{"compound": "AgCu4NiSn2", "space_group": "R3m, rhombohedral", "system": "under an applied pressure of 2 GPa", "method": "DFT-PBEsol", "mean atomic volume [Å³ per atom]": 14}
{"compound": "WMoO6", "space_group": "Amm2", "system": "+1.12% shear strain between [010] and [001]", "method": "vdW-DF-C09", "remark": "doubtful", "electron effective mass m* [m_0]": 0.38}